Computed values

[transition-state theory on HSE06-D3(BJ)//r2SCAN+rVV10] hydrogen-terminated germanium (111) with one Ge-H bond per top-layer atom, etch step (*Ge)GeH2(OH) + H2O(g) → *GeH + GeH2(OH)2(g) (H2O breaking the last Ge-Ge back bond), computational cell spanning 1.25 nm² in the surface plane (remark: r2SCAN+rVV10 missed its lab check on barriers): log₁₀[r(1 Torr, 25 °C)/s⁻¹] for reaction from the gas phase (r per free site) = -20.5, log₁₀[r(1 Torr, 250 °C)/s⁻¹] for reaction from the gas phase (r per free site) = -10.8, log₁₀[r(1 Torr, 600 °C)/s⁻¹] for reaction from the gas phase (r per free site) = -5.5, common logarithm of the rate coefficient in s⁻¹ for crossing the barrier from the adsorbed state at 25 °C = -15.4, common logarithm of the rate coefficient in s⁻¹ for crossing the barrier from the adsorbed state at 250 °C = -4.0, common logarithm of the rate coefficient in s⁻¹ for crossing the barrier from the adsorbed state at 600 °C = 2.1
[transition-state theory on r2SCAN+rVV10] hydrogen-terminated silicon (111) with one Si-H bond per top-layer atom, etch step H2O2(g) → H2O (near the surface, with no covalent bond to it) + O (on a further Si), with the surface's Si-Si parted, and Si-H formed (the first reaction of H2O2 near the Si-Si back bond of (*Si)3Si(OH)), computational cell spanning 1.15 nm² in the surface plane (remark: this method missed its lab check on barriers; another bond may react more easily): log₁₀[r(1 Torr, 25 °C)/s⁻¹] for reaction from the gas phase (r per free site) = -3.8, log₁₀[r(1 Torr, 250 °C)/s⁻¹] for reaction from the gas phase (r per free site) = -1.5, log₁₀[r(1 Torr, 600 °C)/s⁻¹] for reaction from the gas phase (r per free site) = 0.0, common logarithm of the rate coefficient in s⁻¹ for crossing the barrier from the adsorbed state at 25 °C = 0.2, common logarithm of the rate coefficient in s⁻¹ for crossing the barrier from the adsorbed state at 250 °C = 5.5, common logarithm of the rate coefficient in s⁻¹ for crossing the barrier from the adsorbed state at 600 °C = 8.3
[transition-state theory on RPBE//r2SCAN+rVV10] α-quartz SiO₂(101̄0) with 7.6 × 10¹⁴ vicinal silanols cm⁻², etch step (*O)3Si(OH) + HF(g) → (*O)2SiF(OH) + *OH (HF breaking the Si-O back bond, with a neighbouring group of the surface as the proton's relay), computational cell spanning 1.31 nm² in the surface plane (remark: r2SCAN+rVV10 missed its lab check on barriers): log₁₀[r(1 Torr, 25 °C)/s⁻¹] for reaction from the gas phase (r per free site) = -40.0, log₁₀[r(1 Torr, 250 °C)/s⁻¹] for reaction from the gas phase (r per free site) = -22.1, log₁₀[r(1 Torr, 600 °C)/s⁻¹] for reaction from the gas phase (r per free site) = -12.5, common logarithm of the rate coefficient in s⁻¹ for crossing the barrier from the adsorbed state at 25 °C = -34.6, common logarithm of the rate coefficient in s⁻¹ for crossing the barrier from the adsorbed state at 250 °C = -14.6, common logarithm of the rate coefficient in s⁻¹ for crossing the barrier from the adsorbed state at 600 °C = -4.0
[transition-state theory on rev-vdW-DF2//r2SCAN+rVV10] β-phase Si₃N₄(0001) at coverages of 6.0 NH₂ nm⁻² and 6.0 NH nm⁻², reaction N-SiI3* + NH3 → N-SiI2(NH2)* + HI (co-reactant's ligand exchange; following N-H* + SiI4 → N-SiI3* + HI; the grafted Si is bonded to one NH of the surface), calculated in a cell of 1.50 square nanometers (remark: r2SCAN+rVV10 missed its lab check on barriers): log10 of the pseudo-first-order rate constant (s⁻¹) for reaction of a free site with the gas at 1 Torr and 100 °C = -1.2, log10 of the pseudo-first-order rate constant (s⁻¹) for reaction of a free site with the gas at 1 Torr and 200 °C = -0.7, log10 of the pseudo-first-order rate constant (s⁻¹) for reaction of a free site with the gas at 1 Torr and 300 °C = -0.4, log10 of the pseudo-first-order rate constant (s⁻¹) for reaction of a free site with the gas at 1 Torr and 400 °C = -0.1, common logarithm of the rate coefficient in s⁻¹ for reaction from the adsorbed state at T = 100 °C = 6.1, common logarithm of the rate coefficient in s⁻¹ for reaction from the adsorbed state at T = 200 °C = 7.5